Calculated properties

NF$_3$/α-Al$_2$O$_3$(0001) adsorption system, fluorinated surface with 15.3 bridging fluorine atoms/nm², non-dissociative adsorption, θ = 0.73 nm⁻²
functional: RPBE-D3//r2SCAN+rVV10
remark: not checked against measurements
adsorption energy (negative if bound): -0.09 eV

process COBr$_2$(g) + e⁻ → COBr(g) + Br⁺(g) + 2e⁻
functional: ωB97M-V//ωB97X-D3(BJ)
remark: not checked against measurements
thermochemical threshold energy at 0 K: 13.99 eV

an isolated pair of neutral Kr and Tc atoms, lowest electronic state found, relative to the separate atoms
functional: scalar-relativistic r2SCAN
remark: not checked against measurements; r2SCAN's free Tc atom has a configuration that isn't the lowest in CCSD(T)
interaction energy (1.6 Å apart): 16.14 eV
interaction energy (1.8 Å apart): 7.426 eV
interaction energy (2 Å apart): 3.686 eV
interaction energy (2.2 Å apart): 1.814 eV
interaction energy (2.4 Å apart): 0.851 eV
interaction energy (2.6 Å apart): 0.399 eV

polar orthorhombic (Pca21) Hf0.5Zr0.5O2 with Dy on 6.25% of the cation sites and compensating vacancies on 1.56% of the O sites, stress-free, one quasi-random Hf15Zr15Dy2O63 cell, lowest unconstrained path found for polarization reversal in 32 formula units
functional: r2SCAN+rVV10
remark: not checked against measurements
switching barrier: 41.4 meV per formula unit

oxygen vacancy in TiN(111)/a-HfO$_2$/TiN(111) stack with oxygen content raised by 5.2 atoms per nm², interface #1, 7.3 Å from the electrode's outermost atomic layer, in amorphous HfO$_2$, CN = 3 (Hf), 8.6×10¹³/cm²
functional: LAK
remark: one site in one model
number of Bader electrons that the electrode gains from the defect: -0.08

adsorbed CH$_2$CHCH on NiAl(110) (mixed Al/Ni termination, Al(CH$_3$) precoverage 6.4 nm⁻²), supercell area of 0.94 nm²
functional: optB88-vdW//rev-vdW-DF2
remark: the same calculation in rev-vdW-DF2 missed its lab check on clean surfaces; the layer rearranges into a higher form than its reference, and a lower one may exist; an adsorbed state may be short-lived
formation energy (against CH4(g) and H2(g)): 4.68 eV
change in adsorption energy from the clean surface (positive if weaker): 1.29 eV

isolated system of one neutral gallium atom and one neutral zirconium atom, for the lowest-energy unrestricted determinant found
functional: scalar-relativistic r2SCAN
expectation value of S² (1.3 Å apart): 0.76
expectation value of S² (1.4 Å apart): 0.76
expectation value of S² (1.5 Å apart): 0.76
expectation value of S² (1.6 Å apart): 0.76
expectation value of S² (1.8 Å apart): 0.78
expectation value of S² (2 Å apart): 8.75

α-cristobalite SiO2(101) with 4.9 F per nm², etch step (*O)2SiF2 + ClF3(g) → (*O)SiF3 + *OClF2 (ClF3 breaking the Si-O back bond; once the site has reacted with 1 HF), 1.63 nm² cell
functional: rev-vdW-DF2//r2SCAN+rVV10
remark: r2SCAN+rVV10 missed its lab check on barriers; a lower path may exist
activation barrier (from the adsorbed state): 0.77 eV
transition-state energy (relative to the separated reactants): 0.51 eV
overall barrier (largest rise from any state to a later one): 0.77 eV

CHCC* → CH* + C2* reaction on nickel-terminated δ-Ni$_2$Si(100) (axes b < a < c)
functional: optB88-vdW//rev-vdW-DF2
remark: the same calculation in rev-vdW-DF2 missed its lab check
activation barrier from the adsorbed reactant: 1.47 eV

gas-phase dissociation InMe(SH) → In(SH) + CH3
functional: CCSD(T)//ωB97X-D3(BJ)
remark: not checked against measurements
bond dissociation energy at 0 K: 0.76 eV

slab model of the monoclinic Hf$_{0.5}$Zr$_{0.5}$O$_2$ (001) surface (P21/c, free-standing, 6 cation layers), hafnium and zirconium in alternating planes, 1 × (replacement of 3 O with 2 N) on each side per 27 Å² surface cell
functional: HSE06 on r2SCAN+rVV10 geometries
remark: this method missed its lab check; the k-mesh can miss a band edge
ionisation energy (from the bulk band edge, face with the higher vacuum level): 8.77 eV
ionisation energy (from the bulk band edge, face with the lower vacuum level): 8.66 eV

the reaction 20/3 Al3Sc(s) + Sc(acac)3(g) → 5 Al4C3(s) + 2 Sc2O3(s) + 11/3 ScH2(s) + 41/6 H2(g), acac: acetylacetonate
functional: r2SCAN+rVV10//rev-vdW-DF2
remark: this method missed its lab check, putting depositions too far uphill
electronic reaction energy: -22.09 eV
reaction free energy with each gas at 1 bar (200 °C): -26.09 eV
reaction free energy with each gas at 1 bar (300 °C): -26.38 eV
reaction free energy with each gas at 1 bar (400 °C): -26.70 eV

low-density a-InGaZnO$_4$ model with ρ = 5.53 g·cm⁻³, O atom (bonded to 2 Ga; 3.32 Å from the defect) at interstitial H (charge -1; as a hydroxyl; nearest metals Zn at 2.4 Å, Zn at 2.6 Å, In at 2.8 Å, Zn at 3.2 Å and In at 3.3 Å)
functional: r2SCAN meta-GGA
remark: such values missed their lab check; a learned potential made the glass; metals trap two of the electrons, and in HSE06 such forms are almost never as stable as charge +1; the sign means little, as η is near 1
quadrupole coupling C_Q of ¹⁷O: 5.05 MHz
field-gradient asymmetry η: 0.90

interstitial O in amorphous In-Ga-Zn oxide (In:Ga:Zn = 3:1:2), at a site where it rests at charge 0 as a peroxide ion, with O bonded to Ga at 1.95 Å, Zn at 2.38 Å, and O bonded to Zn at 1.98 Å, In at 2.40 Å, In at 2.50 Å, Fermi level at the conduction band minimum, against ½O2
functional: HSE06 hybrid DFT
remark: a learned potential made the glass; not checked against measurements, and a related check on crystals missed; one site in one model; includes a lasting rearrangement of the glass
formation energy (charge -2): -0.74 eV

amorphous In-Zn oxide (In:Zn = 1:1), O atom (bonded to 3 In and 1 Zn; 3.67 Å from the defect) at an O vacancy holding one H (charge -1; as H on metal; the missing O was bonded to 1 In and 3 Zn; nearest metals Zn at 1.8 Å, Zn at 2.1 Å, In at 2.2 Å, Zn at 2.4 Å and Zn at 3.3 Å)
functional: LAK on r2SCAN geometries
remark: such values missed their lab check; a learned potential made the glass; it may ionize in a larger cell; metals trap two of the electrons, and in HSE06 such forms are almost never as stable as charge +1
quadrupole coupling C_Q of ¹⁷O: 2.48 MHz

Al$_2$O$_3$/GaN(0001) interface, N atom (bonded to 3 Ga at 1.94 to 1.98 Å and 1 Al at 1.99 Å; 2.4 Å from the defect's centre; 0.7 Å into the GaN from the interface at the N face (000-1) of GaN) at interstitial H (charge -1; 2.2 Å into the GaN from the interface at the N face (000-1) of GaN) in a stack
functional: PBEsol ΔSCF on HSE06 geometries
remark: atoms' shifts narrowly missed their lab check; one small model of the interface; the glass has partly ordered
core-level N 1s binding-energy shift (relative to the mean line inside the GaN without the defect): -0.92 eV
initial-state part of the N 1s shift (relative to the mean line inside the GaN without the defect): -0.96 eV
final-state (screening) part of the N 1s shift (relative to the mean line inside the GaN without the defect): 0.04 eV